orthorhombic La5PdGa2 (Pbam, no. 55) by DFT-r2SCAN -> ε1 at 633 nm -5.4, imaginary dielectric function ε2(633 nm) 20
orthorhombic FrNa5As2 (Immm, no. 71) by r2SCAN shifted to the HSE06 gap + SOC -> index of refraction for a-polarized light (589 nm) 3.13, b-axis refractive index at 589 nm 2.61, refractive index at 589 nm for light polarized along c 3.14
monoclinic La2ScCrS6 (P21/c, no. 14) by DFT-r2SCAN -> V/N 22 Å^3/atom
monoclinic K3AcNp2Se6 (C2/m, no. 12) by r2SCAN+rVV10 -> electric field gradient (EFG) Vzz at actinium nuclei 10.4 ×10²¹ V/m², EFG asymmetry (Ac) 0.64
monoclinic Ag5Au2Zn5 (C2/m, no. 12) by DFT-r2SCAN -> resistivity–mean free path product along the worst axis 13.3 ×10⁻¹⁶ Ω m²
monoclinic Cu3SnBr2F6 (C2/m, no. 12) by DFT-HSE06 -> calculated bandgap energy 0.3 eV
hexagonal Ni3Sn by DFT-r2SCAN -> interband ε2 at 0.5 eV 74, interband ε2 at 0.75 eV 43, interband ε2 at 1 eV 42, interband ε2 at 1.25 eV 43, interband ε2 at 1.5 eV 25, interband ε2 at 2 eV 17
trigonal Li2PuBr6 (P-31m, no. 162) by r2SCAN+rVV10 -> formation energy -1.7 eV/atom